Relaxed structures from a DFT study of these cases:
- N on O's site with added H near the interface of amorphous SiO2 on β-Ga2O3(-201)
- N on O's site near the interface of amorphous SiO2 on β-Ga2O3(-201)

They can include metastable forms and reference structures, such as a clean host or a free molecule. Learned potentials proposed many of the starting structures, and made any amorphous part.

A periodic cell (Ga60NO155Si33, charge +1), relaxed in r2SCAN:
249
Lattice="10.5862 0 0 0.3246 10.5813 0 0 0 27.0751" pbc="T T T"
Ga 4.106 6.826 0.308
Ga 8.006 0.585 0.37
Ga 10.276 2.884 0.633
Ga 1.774 4.752 0.689
O 9.793 1.102 0.837
O 3.525 5.154 0.858
O 5.83 7.162 0.907
O 8.059 9.384 0.884
O 8.989 6.539 1.048
O 1.431 3.025 1.141
O 2.074 0.324 1.226
Ga 6.386 8.83 1.309
O 10.782 8.876 1.255
O 6.955 1.627 1.417
O 3.043 7.988 1.387
O 4.121 2.37 1.483
O 6.303 4.47 1.465
O 5.14 10.099 1.518
O 9.084 3.854 1.574
O 0.847 5.966 1.688
Ga 4.567 4.079 2.221
Ga 9.053 8.432 2.244
Ga 0.172 0.066 2.267
Ga 5.324 1.2 2.334
Ga 7.455 3.23 2.299
Ga 6.59 6.098 2.336
Ga 2.484 2.084 2.417
Ga 1.489 7.532 2.432
Ga 3.534 9.594 2.416
Ga 9.709 5.45 2.533
O 7.216 7.984 2.969
O 9.542 10.031 3.24
O 0.803 1.502 3.327
O 1.722 9.297 3.333
O 2.998 3.657 3.431
O 7.97 5.307 3.45
O 5.093 5.661 3.409
O 10.061 7.272 3.411
O 3.494 0.729 3.467
O 5.793 2.861 3.453
O 6.364 0.086 3.637
O 8.539 2.27 3.656
O 0.143 4.374 3.744
O 4.543 8.525 3.683
O 2.324 6.522 3.803
Ga 8.048 0.58 4.124
Ga 10.24 2.671 4.184
Ga 1.857 4.803 4.25
Ga 6.209 9.02 4.246
Ga 4.051 6.86 4.27
Ga 5.598 3.072 5.25
Ga 1.563 9.401 5.223
Ga 3.418 0.925 5.307
Ga 7.783 5.216 5.288
Ga 9.953 7.3 5.274
O 5.097 1.405 5.886
O 7.288 3.544 5.866
O 9.469 5.637 5.905
O 1.034 7.76 5.874
O 3.229 9.829 5.867
O 0.087 0.023 6.02
O 7.917 0.673 6
O 6.587 6.412 6.011
O 8.743 8.489 5.986
O 2.292 2.13 6.136
O 10.115 2.804 6.066
O 4.457 4.229 6.12
O 1.69 4.902 6.121
O 3.849 7.015 6.121
O 6.021 9.142 6.076
Ga 8.355 2.426 6.994
Ga 9.413 10.024 7.01
Ga 6.122 0.301 7.05
Ga 0.709 1.546 7.098
Ga 2.906 3.668 7.15
Ga 10.515 4.538 7.114
Ga 5.061 5.792 7.094
Ga 2.086 6.657 7.1
Ga 7.218 7.9 7.088
Ga 4.234 8.787 7.137
O 9.504 1.199 8.059
O 6.851 1.788 8.084
O 3.278 5.401 8.149
O 5.442 7.525 8.11
O 2.677 8.199 8.13
O 7.622 9.639 8.056
O 4.881 10.347 8.126
O 1.106 3.305 8.178
O 8.955 3.924 8.188
O 0.542 6.068 8.152
O 6.13 4.735 8.3
O 8.259 6.813 8.296
O 10.399 8.966 8.276
O 1.716 0.505 8.356
O 3.978 2.638 8.475
Ga 5.729 3.021 8.78
Ga 9.947 7.281 8.824
Ga 7.799 5.153 8.931
Ga 1.507 9.407 8.854
Ga 3.406 0.942 8.97
Ga 9.114 1.462 9.871
Ga 7.377 9.782 9.9
Ga 0.866 3.404 10.041
Ga 3.111 5.475 10
Ga 5.251 7.595 9.975
O 6.961 8.076 10.413
O 9.041 10.342 10.441
O 4.84 5.854 10.494
O 0.194 1.808 10.62
O 6.386 3.14 10.6
O 2.568 3.833 10.636
O 9.817 7.353 10.687
O 4.145 8.838 10.702
O 1.271 9.466 10.697
O 5.901 0.264 10.835
O 3.071 1.128 10.788
O 7.653 5.33 10.808
O 2.01 6.743 10.77
N 7.809 2.567 10.993
O 10.31 4.581 10.976
Ga 7.98 7.067 11.622
Ga 10.145 9.22 11.554
Ga 0.457 6.192 11.701
Ga 1.391 0.656 11.841
Ga 2.629 8.339 11.76
Ga 5.825 4.961 11.891
Ga 4.597 10.399 11.916
Ga 3.415 2.751 12.04
Ga 8.693 4.104 11.975
Ga 6.49 1.584 12.062
O 8.625 8.658 12.483
O 10.347 0.12 12.687
O 4.766 1.625 12.689
O 6.344 6.553 12.674
O 2.893 9.993 12.678
O 4.216 4.357 12.751
O 0.7 7.874 12.824
O 1.843 2.258 12.948
O 1.414 5.136 12.999
O 8.964 5.959 12.987
O 3.613 7.245 13.013
O 6.939 3.83 13.216
O 5.635 9.404 13.233
O 9.618 2.987 13.312
O 7.493 0.681 13.445
Ga 9.241 1.211 13.558
Ga 3.103 5.618 13.554
Ga 7.42 9.444 13.578
Ga 0.765 3.545 13.697
Ga 5.303 7.66 13.748
Si 8.417 6.611 14.452
Si 0.56 7.92 14.455
O 7.362 7.862 14.59
Si 6.972 3.965 14.862
O 0.875 9.426 14.949
O 1.638 6.889 15.067
O 9.768 7.307 15.053
O 7.822 5.306 15.242
O 0.67 4.208 15.406
O 4.785 7.253 15.436
O 9.336 0.593 15.5
O 7.634 2.599 15.498
O 5.487 4.05 15.525
O 3.1 5.144 15.577
Si 1.458 5.505 15.913
Si 0.55 10.496 16.094
O 1.201 1.184 16.299
Si 8.094 1.344 16.394
O 3.245 2.826 16.432
Si 4.152 4.154 16.409
Si 4.835 8.081 16.779
O 3.906 9.44 16.829
O 6.915 0.343 16.85
O 6.373 8.512 17.136
Si 2.143 2.057 17.329
O 0.932 5.911 17.358
O 0.426 9.649 17.437
O 8.934 1.755 17.688
O 4.409 4.658 17.924
O 4.228 7.228 18.034
Si 6.765 9.812 17.997
O 8.068 4.147 18.166
O 3.046 1.117 18.252
O 1.287 2.996 18.332
Si 3.815 10.163 18.293
Si 10.738 6.29 18.731
O 9.117 6.436 18.666
Si 4.837 5.967 18.826
O 6.444 6.142 18.784
O 5.378 10.178 18.809
Si 8.447 2.745 18.867
Si 0.968 9.256 18.928
O 8.007 9.55 19.007
Si 7.872 5.48 19.078
O 2.558 9.495 19.101
O 0.726 7.698 19.224
O 7.081 2.171 19.527
Si 0.614 3.49 19.741
O 0.519 5.102 19.747
O 9.71 2.858 19.856
O 10.545 10.131 19.853
O 4.282 5.936 20.34
Si 8.998 9.808 20.28
O 7.876 4.99 20.617
Si 6.926 1.563 21.039
O 8.081 0.453 21.123
O 1.403 3.09 21.063
O 5.467 0.91 21.25
O 9.105 8.554 21.298
O 3.304 10.304 21.711
Si 4.38 5.616 21.949
O 7.315 2.754 22.05
Si 7.286 4.372 22.004
Si 4.129 0.832 22.16
O 3.534 2.314 22.196
O 5.723 4.741 22.151
Si 2.331 3.359 22.358
O 3.022 4.819 22.354
O 0.888 8.801 22.528
Si 9.827 8.66 22.76
Si 2.164 9.792 22.817
O 4.517 6.9 22.927
O 8.262 4.935 23.148
O 1.191 0.598 23.304
O 9.279 10.012 23.484
O 9.322 7.351 23.569
O 4.578 0.503 23.675
O 1.455 3.112 23.725
O 3.073 9.202 24.011
Si 8.27 6.226 24.125
O 6.734 6.647 24.257
Si 0.914 1.733 24.398
Si 5.222 7.185 24.395
Si 4.41 9.903 24.645
O 9.92 1.608 24.74
O 5.525 8.764 24.689
Si 9 0.241 24.883
O 8.73 5.79 25.595
O 4.278 6.658 25.582
O 7.678 0.71 25.655
O 1.655 1.437 25.826
O 9.941 9.691 25.893
O 4.082 10.503 26.114
O 0.252 7.217 26.294
O 1.82 9.372 26.323
Si 2.259 0.175 26.665
O 10.724 4.62 26.704
Si 0.388 8.77 26.677
Si 9.803 6.031 26.754

A periodic cell (Ga60NO155Si33, charge +2, net moment 1 μB), relaxed in r2SCAN:
249
Lattice="10.5862 0 0 0.3246 10.5813 0 0 0 27.0751" pbc="T T T"
Ga 4.113 6.82 0.291
Ga 8.013 0.578 0.36
Ga 10.299 2.88 0.594
Ga 1.779 4.763 0.69
O 9.793 1.108 0.847
O 3.539 5.147 0.885
O 5.834 7.155 0.905
O 8.063 9.385 0.895
O 8.988 6.532 1.046
O 1.461 3.022 1.133
O 2.091 0.357 1.221
Ga 6.39 8.822 1.29
O 10.784 8.878 1.251
O 6.938 1.619 1.409
O 3.051 7.985 1.373
O 4.165 2.388 1.546
O 9.102 3.845 1.547
O 6.298 4.472 1.487
O 5.152 10.109 1.509
O 0.852 5.975 1.677
Ga 9.063 8.421 2.239
Ga 0.158 0.052 2.259
Ga 7.475 3.224 2.253
Ga 4.571 4.208 2.294
Ga 6.637 6.116 2.33
Ga 5.401 1.113 2.419
Ga 1.493 7.536 2.429
Ga 3.536 9.586 2.389
Ga 2.393 2.071 2.468
Ga 9.721 5.447 2.526
O 7.228 7.97 2.962
O 9.553 10.016 3.246
O 0.77 1.493 3.342
O 1.741 9.307 3.319
O 3.519 0.776 3.439
O 5.7 2.832 3.425
O 3.006 3.655 3.392
O 7.984 5.288 3.44
O 5.126 5.697 3.431
O 10.073 7.267 3.406
O 8.512 2.261 3.632
O 6.404 0.044 3.66
O 0.167 4.353 3.709
O 4.562 8.538 3.663
O 2.353 6.503 3.77
Ga 8.086 0.56 4.155
Ga 10.204 2.683 4.192
Ga 1.86 4.805 4.258
Ga 4.053 6.891 4.285
Ga 6.236 8.975 4.269
Ga 1.554 9.407 5.224
Ga 3.415 0.927 5.315
Ga 5.577 3.067 5.263
Ga 7.775 5.222 5.288
Ga 9.946 7.306 5.277
O 7.279 3.532 5.816
O 1.042 7.752 5.843
O 3.236 9.824 5.832
O 5.104 1.388 5.858
O 9.472 5.629 5.875
O 0.076 0.029 6.008
O 7.92 0.677 6.007
O 6.578 6.422 5.995
O 8.731 8.497 5.97
O 2.279 2.14 6.107
O 10.098 2.807 6.059
O 4.435 4.24 6.093
O 1.686 4.904 6.111
O 3.845 7.024 6.12
O 6.018 9.138 6.082
Ga 8.342 2.433 7.003
Ga 9.407 10.027 7.027
Ga 6.116 0.3 7.063
Ga 0.7 1.551 7.099
Ga 10.501 4.545 7.117
Ga 5.052 5.797 7.1
Ga 2.078 6.665 7.106
Ga 7.214 7.9 7.104
Ga 4.229 8.792 7.146
Ga 2.893 3.672 7.157
O 9.5 1.205 8.059
O 6.834 1.8 8.063
O 3.273 5.405 8.143
O 0.533 6.074 8.134
O 5.439 7.523 8.11
O 2.666 8.211 8.114
O 7.622 9.643 8.058
O 4.869 10.356 8.11
O 1.099 3.307 8.168
O 8.936 3.935 8.163
O 1.719 0.503 8.333
O 6.132 4.726 8.271
O 8.266 6.804 8.277
O 10.405 8.957 8.259
O 3.976 2.632 8.448
Ga 5.721 3.025 8.794
Ga 9.944 7.281 8.835
Ga 7.788 5.157 8.941
Ga 1.502 9.415 8.862
Ga 3.4 0.945 8.978
Ga 9.123 1.457 9.884
Ga 7.388 9.777 9.915
Ga 0.873 3.405 10.048
Ga 3.115 5.476 10.008
Ga 5.256 7.588 9.987
O 6.974 8.063 10.393
O 9.058 10.331 10.428
O 4.851 5.84 10.481
O 0.209 1.802 10.609
O 6.392 3.142 10.592
O 2.581 3.825 10.621
O 9.82 7.352 10.689
O 4.147 8.838 10.692
O 1.274 9.466 10.698
O 5.906 0.267 10.827
O 3.073 1.127 10.787
O 7.656 5.33 10.806
O 2.007 6.746 10.755
N 7.81 2.566 10.988
O 10.309 4.582 10.962
Ga 7.979 7.066 11.63
Ga 10.152 9.218 11.57
Ga 0.46 6.19 11.703
Ga 2.633 8.339 11.759
Ga 1.396 0.66 11.854
Ga 5.817 4.963 11.911
Ga 4.602 10.403 11.918
Ga 8.694 4.104 11.98
Ga 6.497 1.581 12.067
Ga 3.419 2.76 12.053
O 8.618 8.664 12.475
O 10.348 0.126 12.687
O 4.771 1.628 12.682
O 6.34 6.564 12.661
O 2.899 9.993 12.675
O 4.207 4.369 12.759
O 0.702 7.876 12.822
O 1.845 2.261 12.945
O 1.42 5.13 12.987
O 8.965 5.958 12.985
O 3.618 7.242 12.998
O 6.939 3.832 13.214
O 5.642 9.406 13.226
O 9.623 2.986 13.304
O 7.5 0.678 13.442
Ga 9.246 1.211 13.577
Ga 3.094 5.632 13.585
Ga 7.424 9.443 13.59
Ga 0.766 3.547 13.704
Ga 5.301 7.666 13.749
Si 8.424 6.606 14.458
Si 0.567 7.918 14.457
O 7.366 7.856 14.587
Si 6.976 3.961 14.866
O 0.882 9.421 14.953
O 1.645 6.874 15.051
O 9.774 7.305 15.052
O 7.829 5.3 15.241
O 0.672 4.209 15.409
O 4.773 7.256 15.43
O 9.341 0.588 15.501
O 7.641 2.593 15.492
O 5.492 4.051 15.526
O 3.102 5.141 15.591
Si 1.46 5.503 15.925
Si 0.557 10.493 16.1
O 1.207 1.183 16.292
Si 8.098 1.342 16.4
O 3.256 2.816 16.426
Si 4.159 4.146 16.417
Si 4.826 8.078 16.778
O 3.893 9.432 16.835
O 6.92 0.341 16.851
O 6.366 8.512 17.124
Si 2.15 2.054 17.324
O 0.928 5.925 17.36
O 0.433 9.651 17.444
O 8.946 1.756 17.686
O 4.415 4.648 17.933
O 4.228 7.216 18.031
Si 6.762 9.806 17.993
O 8.089 4.15 18.168
O 3.046 1.114 18.253
O 1.296 3.002 18.32
Si 3.812 10.159 18.298
Si 10.744 6.293 18.744
O 9.123 6.44 18.685
Si 4.842 5.962 18.829
O 6.449 6.138 18.782
O 5.378 10.171 18.808
Si 8.467 2.747 18.868
Si 0.968 9.258 18.94
O 8.004 9.537 19.001
Si 7.878 5.479 19.081
O 2.558 9.498 19.117
O 0.731 7.7 19.239
O 7.097 2.175 19.522
Si 0.634 3.487 19.736
O 0.536 5.1 19.751
O 9.73 2.855 19.86
O 10.534 10.129 19.861
O 4.29 5.939 20.347
Si 8.985 9.8 20.279
O 7.871 4.986 20.62
Si 6.917 1.567 21.028
O 1.445 3.077 21.047
O 8.048 0.433 21.127
O 5.436 0.952 21.219
O 9.098 8.546 21.3
O 3.285 10.326 21.724
O 7.31 2.748 22.05
Si 7.28 4.367 22.003
Si 4.38 5.618 21.953
Si 4.132 0.834 22.168
O 5.72 4.743 22.168
O 3.526 2.306 22.305
Si 2.328 3.365 22.369
O 3.021 4.823 22.362
O 0.879 8.807 22.54
Si 9.819 8.655 22.757
Si 2.151 9.803 22.823
O 4.518 6.903 22.941
O 8.253 4.933 23.152
O 1.169 0.598 23.334
O 9.263 10.005 23.487
O 4.648 0.432 23.647
O 9.32 7.351 23.581
O 1.408 3.134 23.717
O 3.065 9.213 24.019
Si 8.266 6.223 24.123
O 6.735 6.658 24.281
Si 0.871 1.757 24.388
Si 5.211 7.16 24.415
O 9.876 1.627 24.732
Si 4.407 9.9 24.651
O 5.475 8.727 24.808
Si 8.977 0.247 24.871
O 8.733 5.773 25.593
O 4.267 6.574 25.583
O 7.655 0.702 25.658
O 1.587 1.472 25.844
O 9.939 9.718 25.902
O 3.731 0.001 26.089
O 0.245 7.226 26.292
O 1.819 9.384 26.334
Si 2.23 0.206 26.646
O 0.159 4.621 26.7
Si 9.805 6.03 26.743
Si 0.382 8.78 26.667

A periodic cell (Ga60NO155Si33, charge -1), relaxed in r2SCAN:
249
Lattice="10.5862 0 0 0.3246 10.5813 0 0 0 27.0751" pbc="T T T"
Ga 4.096 6.856 0.317
Ga 7.994 0.603 0.387
Ga 10.265 2.895 0.659
Ga 1.762 4.771 0.697
O 9.788 1.109 0.833
O 3.517 5.173 0.826
O 5.826 7.187 0.9
O 8.046 9.401 0.892
O 8.967 6.545 1.05
O 1.435 3.03 1.106
O 2.071 0.335 1.219
Ga 6.375 8.851 1.347
O 10.761 8.895 1.26
O 6.936 1.654 1.41
O 3.027 8.014 1.384
O 4.119 2.384 1.476
O 6.297 4.48 1.455
O 5.13 10.123 1.521
O 9.065 3.873 1.567
O 0.828 5.994 1.674
Ga 4.562 4.094 2.22
Ga 0.156 0.08 2.288
Ga 7.443 3.245 2.321
Ga 6.588 6.109 2.327
Ga 9.036 8.463 2.273
Ga 5.317 1.219 2.355
Ga 2.478 2.1 2.41
Ga 1.476 7.551 2.445
Ga 3.528 9.614 2.435
Ga 9.693 5.468 2.546
O 7.209 7.996 2.975
O 0.791 1.533 3.305
O 1.708 9.32 3.331
O 9.525 10.057 3.256
O 2.98 3.688 3.389
O 7.953 5.308 3.448
O 5.078 5.683 3.374
O 10.048 7.29 3.412
O 3.49 0.749 3.463
O 5.784 2.877 3.461
O 6.379 0.087 3.622
O 8.545 2.269 3.641
O 0.145 4.372 3.712
O 4.557 8.53 3.662
O 2.333 6.526 3.774
Ga 8.039 0.603 4.185
Ga 10.233 2.682 4.215
Ga 1.849 4.816 4.248
Ga 4.053 6.871 4.274
Ga 6.208 9.039 4.275
Ga 1.533 9.429 5.241
Ga 3.403 0.939 5.319
Ga 5.591 3.081 5.278
Ga 7.77 5.229 5.303
Ga 9.93 7.332 5.293
O 1.036 7.763 5.831
O 3.221 9.829 5.828
O 5.096 1.399 5.857
O 7.287 3.549 5.851
O 9.47 5.648 5.867
O 0.038 0.052 5.992
O 7.881 0.722 6.048
O 6.57 6.427 5.999
O 8.71 8.527 5.963
O 2.239 2.15 6.062
O 10.088 2.82 6.072
O 4.427 4.262 6.067
O 1.676 4.918 6.098
O 3.844 7.029 6.105
O 6.008 9.165 6.085
Ga 6.088 0.367 7.135
Ga 0.682 1.567 7.101
Ga 8.293 2.464 7.092
Ga 2.882 3.67 7.122
Ga 10.499 4.55 7.114
Ga 5.046 5.795 7.106
Ga 2.077 6.669 7.092
Ga 7.196 7.928 7.103
Ga 4.227 8.8 7.127
Ga 9.38 10.054 7.05
O 9.491 1.221 8.086
O 8.939 3.969 8.149
O 3.273 5.414 8.119
O 0.532 6.086 8.116
O 5.443 7.545 8.091
O 2.674 8.203 8.101
O 7.613 9.677 8.068
O 4.845 10.357 8.1
O 6.75 1.893 8.151
O 1.098 3.315 8.151
O 10.424 8.933 8.199
O 1.713 0.475 8.289
O 3.914 2.604 8.348
O 6.101 4.723 8.299
O 8.257 6.812 8.259
Ga 9.937 7.282 8.835
Ga 7.77 5.16 8.922
Ga 1.502 9.397 8.86
Ga 3.375 0.942 8.974
Ga 5.578 3.081 8.971
Ga 9.289 1.375 9.963
Ga 0.952 3.402 10.045
Ga 3.128 5.519 9.985
Ga 5.271 7.656 9.968
Ga 7.454 9.791 9.956
O 9.195 10.196 10.333
O 7.005 8.061 10.375
O 0.44 1.728 10.535
O 4.822 5.957 10.478
O 2.632 3.869 10.601
O 9.821 7.301 10.678
O 4.178 8.908 10.669
O 1.319 9.405 10.685
O 5.958 0.318 10.778
O 3.162 1.14 10.779
O 5.516 3.256 10.816
O 7.646 5.225 10.78
O 2.021 6.759 10.765
O 10.364 4.573 10.909
N 8.266 2.283 11.274
Ga 7.977 7.03 11.616
Ga 10.216 9.188 11.608
Ga 0.475 6.172 11.69
Ga 2.685 8.374 11.73
Ga 5.753 4.912 11.842
Ga 1.48 0.713 11.905
Ga 6.466 1.816 11.885
Ga 8.763 4.057 11.933
Ga 4.677 10.447 11.946
Ga 3.589 2.795 11.982
O 8.632 8.655 12.443
O 10.382 0.166 12.649
O 6.356 6.499 12.625
O 2.942 10.01 12.676
O 4.815 1.581 12.752
O 0.698 7.866 12.825
Ga 9.088 1.422 12.856
O 1.957 2.315 12.915
O 4.188 4.42 12.856
O 8.974 5.957 12.947
O 1.401 5.158 13.02
O 3.638 7.296 13.002
O 6.933 3.775 13.197
O 5.702 9.373 13.178
O 9.694 3.104 13.398
O 7.495 0.715 13.456
Ga 3.078 5.69 13.56
Ga 7.487 9.512 13.566
Ga 0.843 3.524 13.736
Ga 5.374 7.648 13.707
Si 8.424 6.583 14.419
Si 0.566 7.893 14.455
O 7.389 7.852 14.541
Si 6.988 3.908 14.835
O 0.891 9.387 14.949
O 9.786 7.244 15.049
O 1.671 6.865 15.055
O 7.813 5.281 15.2
O 4.817 7.269 15.4
O 7.656 2.586 15.528
O 5.51 4.005 15.546
O 0.778 4.179 15.464
O 9.255 0.378 15.648
O 3.154 5.177 15.686
Si 1.516 5.503 15.95
Si 0.49 10.448 16.089
O 1.143 1.16 16.29
Si 8.092 1.282 16.36
Si 4.18 4.111 16.426
O 3.245 2.796 16.45
Si 4.84 8.06 16.756
O 3.896 9.406 16.845
O 6.835 0.381 16.879
O 6.364 8.506 17.159
Si 2.101 2.026 17.294
O 0.941 5.96 17.37
O 0.537 9.565 17.438
O 8.874 1.734 17.703
O 4.47 4.586 17.962
O 4.228 7.167 17.989
Si 6.739 9.831 17.991
O 2.973 1.071 18.245
O 8.059 4.167 18.174
O 1.268 2.975 18.324
Si 3.799 10.136 18.3
Si 10.745 6.294 18.744
O 9.123 6.452 18.689
Si 8.411 2.745 18.845
Si 4.849 5.934 18.808
O 6.452 6.162 18.819
O 5.356 10.176 18.83
Si 1.004 9.219 18.941
O 7.99 9.568 19.007
Si 7.879 5.493 19.087
O 2.595 9.436 19.163
O 0.735 7.675 19.307
O 7.04 2.221 19.555
Si 0.584 3.468 19.716
O 0.507 5.081 19.74
O 9.675 2.856 19.847
O 10.561 10.118 19.835
Si 9.007 9.828 20.249
O 4.281 5.93 20.328
O 7.886 5.006 20.634
Si 6.941 1.576 21.047
O 8.12 0.49 21.097
O 1.362 3.079 21.059
O 5.502 0.882 21.303
O 9.086 8.587 21.294
O 3.314 10.296 21.717
Si 4.376 5.609 21.928
Si 7.289 4.377 22.006
O 3.532 2.32 22.119
O 7.32 2.759 22.077
Si 4.128 0.838 22.156
O 5.721 4.742 22.152
Si 2.322 3.352 22.322
O 3.016 4.812 22.333
O 0.873 8.809 22.526
Si 9.808 8.685 22.75
Si 2.154 9.796 22.805
O 4.501 6.891 22.915
O 8.254 4.945 23.162
O 1.178 0.607 23.273
O 9.271 10.037 23.486
O 9.3 7.375 23.561
O 4.505 0.564 23.704
O 1.481 3.104 23.713
O 3.048 9.208 24.012
Si 8.26 6.243 24.127
O 6.72 6.656 24.256
Si 0.932 1.729 24.388
Si 5.212 7.208 24.373
O 5.528 8.796 24.593
Si 4.389 9.912 24.635
O 9.94 1.613 24.748
Si 9.001 0.258 24.891
O 8.72 5.814 25.596
O 4.274 6.728 25.581
O 7.684 0.741 25.661
O 1.696 1.419 25.795
O 9.924 9.695 25.891
O 4.085 10.451 26.13
O 0.232 7.231 26.297
O 1.798 9.377 26.322
Si 2.262 0.163 26.67
O 10.71 4.635 26.704
Si 0.367 8.781 26.689
Si 9.789 6.041 26.767
